compound; symmetry; case; theory; remark; result
Ge3S4Te2; P-3m1; -; mBEEF; -; electronic density of states near the Fermi level (within about 0.2 eV) 0.499 states/eV per atom
Ca2InLaSi; I4mm; -; M06-SX; -; electronic density of states near the Fermi level (within about 0.2 eV) 0.572 states/eV per atom
La2Ni4CuSi3; P-4m2; -1.5% biaxial strain in the (110) plane, other dimensions held; r2SCAN; -; "electronic density of states near the Fermi level (within about 0.2 eV) 0.625 states/eV per atom; total energy per atom referenced to zero strain 6.340 meV/atom; average of the two in-plane principal stresses (tension taken as positive) -4.380 GPa"
W3Pb; Pm-3n; on the lattice of W3Ge; r2SCAN; -; "electronic density of states near the Fermi level (within about 0.2 eV) 0.485 states/eV per atom; Hill-averaged shear modulus GH 147.0 GPa; Hill-averaged Young's modulus 393.9 GPa; C11 706.3 GPa; C12 260.5 GPa; C44 110.6 GPa"
CaSi2Zn2; I4/mmm; -; revTPSS; -; electronic density of states near the Fermi level (within about 0.2 eV) 0.210 states/eV per atom
Cd2Pb; Fm-3m; on the lattice of Mg2Pb; WC+SOC; -; "electronic density of states near the Fermi level (within about 0.2 eV) 0.265 states/eV per atom; average band velocity magnitude at EF 9.453 10⁵ m/s"
Gd3In3Si; Imm2; -; mBEEF; doubtful: the average over energy may be far from the value at the Fermi level itself, and can even change the other way; electronic density of states near the Fermi level (within about 0.2 eV) 0.462 states/eV per atom
In3Pd2; P-3m1; -2% biaxial strain in the (10-10) plane; vdW-DF2; -; electronic density of states near the Fermi level (within about 0.2 eV) 0.309 states/eV per atom
ordered MnAl0.5Ga0.5; P4/mmm; on the lattice of Mn2CuGa; PBEsol; -; "electronic density of states near the Fermi level (within about 0.2 eV) 0.530 states/eV per atom; average band velocity magnitude at EF 4.524 10⁵ m/s; spin polarization near the Fermi level -24.50 %; maximum site-projected spin moment 2.319 μB; magnetocrystalline anisotropy per atom (positive favours an easy axis over an easy plane) 0.132 meV/atom; Ku 1.705 MJ/m³"
Ni2CoCuSn4; P-3m1; on the lattice of Ni2AuCuSn4; r2SCAN; -; electronic density of states near the Fermi level (within about 0.2 eV) 0.627 states/eV per atom
C4Hf3Mo; I4/mmm; -; r2SCAN; -; "electronic density of states near the Fermi level (within about 0.2 eV) 0.331 states/eV per atom; Hill-averaged shear modulus GH 200.7 GPa; Hill-averaged Young's modulus 481.7 GPa; C11 574.5 GPa; C12 119.8 GPa; C13 116.8 GPa"
C15 Co2Y; -; +1.6% biaxial strain in the (111) plane; mBEEF; -; "electronic density of states near the Fermi level (within about 0.2 eV) 0.744 states/eV per atom; spin polarization near the Fermi level -55.89 %; maximum site-projected spin moment 1.300 μB"
Nb8Ni; I4/mmm; -; AM05; -; electronic density of states near the Fermi level (within about 0.2 eV) 1.001 states/eV per atom
Hf2OZr2; P4/mmm; -; BEEF-vdW; -; "electronic density of states near the Fermi level (within about 0.2 eV) 0.757 states/eV per atom; Hill-averaged shear modulus GH 71.74 GPa; Hill-averaged Young's modulus 182.5 GPa; C11 206.6 GPa; C12 90.58 GPa; C13 101.0 GPa"
Pt8Zr; I4/mmm; -; v2-sregTM; -; electronic density of states near the Fermi level (within about 0.2 eV) 0.922 states/eV per atom
C5MoSi3V; P3m1; on the lattice of TaMoSi3C5; WC; -; electronic density of states near the Fermi level (within about 0.2 eV) 0.310 states/eV per atom